- zincite (OZn), nearest-neighbor v_O–Li_Zn pair, charge 0, spin 1/2, about Cs symmetry, nucleus: Zn with 3 O at 1.93 to 1.94 Å, 3.27 Å from the atom with the most spin: r2SCAN on HSE06 geometries (remark: this charge is never the stable one) quadrupole coupling constant of ⁶⁷Zn 41.6 MHz, Voronoi spin population of the atom 0.165 electrons